Simulation summary

Task: estimate the r2SCAN result for a Mo dopant on a Ta site in tantalum diboride in P6/mmm.
Answer: net Bader charge of molybdenum 0.92 e, magnetic moment on the Mo atom 0 Bohr magnetons, relaxation volume -0.3 Å3 and d_min(Mo-B) 2.32 angstrom

Task: estimate the r2SCAN result for molybdenum interstitial in amorphous Al3O3N (total charge 0, sample mean over the set of cells) (remark: a learned potential made the glass).
Answer: Bader charge of Mo in the initial-state minimum before the hop 0.15 e, total magnetization at the starting point of the migration path 3 Bohr magnetons, nearest-neighbor distance of Mo in the initial state of migration 2.17 angstrom and E_strain(IS) of the amorphous host, migration 4.62 eV

Q: What does r2SCAN on r2SCAN+rVV10 geometries give for a Mo atom (bonded to 6 C) of intact adsorbed Mo(CO)6 on fluorinated (001)-oriented m-HfO2 slab with 7.6 bridge-bonded F atoms per nm² (adsorbed at a surface density of 0.95 × 10¹⁴ per cm²) (remark: one of several forms of this termination; the surface is metastable, as it has a lower form)?
A: The initial-state Bader charge of Mo (no core hole) is 1.41 e, the atoms-in-molecules (AIM) charge on Mo with the core vacancy present and its charge counted is 1.13 e and the screening electrons gained by the adsorbate with the core hole (Bader count, which overstates charge transfer) is 0.07.

Task: estimate the r2SCAN on r2SCAN+rVV10 geometries result for a surface Mo atom (bonded to 10 Mo, and to N of the adsorbate; 0.1 Å above the adsorbate-free surface's top heavy atom; one of 3 alike) beside intact adsorbed NH on pristine Mo(110) (adsorbed at a surface density of 0.89 × 10¹⁴ per cm²).
Answer: initial-state Bader charge of Mo (no core hole) 0.28 e, atoms-in-molecules (AIM) charge on Mo with the core vacancy present and its charge counted -0.17 e and peak-to-peak variation of the initial-state molybdenum 3d5/2 shift among like atoms 0.16 eV

Q: What does r2SCAN give for molybdenum interstitial in amorphous La2Si2O7 (total charge +4, sample mean over the set of cells) (remark: a learned potential made the glass)?
A: The Bader charge of Mo in the initial-state minimum before the hop is 2.20 e, the total magnetization at the starting point of the migration path is 2 Bohr magnetons, the nearest-neighbor distance of Mo in the initial state of migration is 1.79 angstrom and the E_strain(IS) of the amorphous host, migration is 10.77 eV.

Q: What does r2SCAN give for an extra Mo atom in amorphous Ta3N5 (charge +3, mean over cells' lowest sites) (remark: a learned potential made the glass)?
A: The Mo Bader charge is 1.90 e and the total magnetisation is 1 Bohr magnetons.

Task: estimate the r2SCAN result for a complex of a Cl dopant on a S site and a C dopant on a S site in 2H-molybdenum disulfide in P6_3/mmc (2H, expt. lattice, -1 charge state).
Answer: average partial charge from Bader analysis of 3 molybdenum atoms 1.8 Å away from the defect center 1.33 e, Bader effective charge of an individual S atom at a distance of 3.3 Å from the defect center -0.66 e, average partial charge from Bader analysis of 5 sulfur atoms 3.4 Å away from the defect center -0.66 e and average partial charge from Bader analysis of 6 sulfur atoms 3.7 Å away from the defect center -0.64 e

Task: estimate the r2SCAN result for a Mo atom (bonded to 1 C at 2.18 Å, 1 O at 2.47 Å and 6 Mo at 2.54 to 3.19 Å; bonded to the added C; in the electrode's outer plane) at interstitial C (in the electrode's outer plane) in a stack of metal-insulator-metal stack (amorphous Al2O3, Mo(110) electrodes, O excess of 6.2 atoms/nm²) (remark: one small model of the interface; the stack has a lower, rebuilt form; includes a wider rearrangement of the stack).
Answer: ground-state atoms-in-molecules (AIM) charge on Mo 0.40 e

Q: What does r2SCAN give for molybdenum interstitial in amorphous Sc2O3 (net charge +6, mean of per-cell minimum-energy sites) (remark: a learned potential made the glass)?
A: The Mo Bader charge is 2.85 e and the total magnetisation is 0.0 Bohr magnetons.